Calculated properties

compound, system, method, remark, "adsorption energy of the intact molecule, negative when bound [eV]"
clean Ru(0001), "bis(ethylcyclopentadienyl)ruthenium adsorbed on a full inhibitor layer of 1,3-dimethylimidazol-2-ylidene (bound by IMe → C5H7N2* + ½ H2; 3.8 per nm²), 1.57 nm² cell", r2SCAN+rVV10, not checked against measurements, -0.75
"methylated a-SiO2 representing SiOCH, with surface densities of 2.8 nm⁻² for Si-CH3 and 1.4 nm⁻² for OH", "bis(ethylcyclopentadienyl)ruthenium adsorbed on a full inhibitor layer of (diethylamino)trimethylsilane (bound by SiMe3(NEt2) + H* → SiC3H9* + C4H11N; 0.7 per nm²), 1.45 nm² cell", ωB97M-V//r2SCAN+rVV10, not checked against measurements; one patch of a glass that a learned potential made; the slab may have a lower form, -0.87
clean W(110), "WCl5 adsorbed on a full inhibitor layer of acetic acid (bound by AcOH → C2H3O2* + ½ H2; 7.4 per nm²), 1.48 nm² cell", rev-vdW-DF2//r2SCAN+rVV10, "not checked against measurements; the adsorbed precursor is ionized, so this holds only at about one per cell", -1.11
amorphous Si3N4 surface with 4.3 NH2 nm⁻² and 4.3 NH nm⁻², "RuO4 adsorbed on a full inhibitor layer of trichloro(propyl)silane (bound by Si(nPr)Cl3 + H* → SiC3H7Cl2* + HCl; 2.6 per nm²), 1.16 nm² cell", optB88-vdW//r2SCAN+rVV10, not checked against measurements; one patch of a glass that a learned potential made; the slab has a lower form, -0.53
amorphous Al2O3 with 7.2×10¹⁴ OH/cm², "MoO2Cl2 adsorbed on a full inhibitor layer of aniline (bound by aniline + OH* → C6H6N* + H2O; 4.5 per nm²), less one molecule per cell,, 1.11 nm² cell", HSE06-D3(BJ)//r2SCAN+rVV10, not checked against measurements; one patch of a glass that a learned potential made; the slab has a lower form, -0.57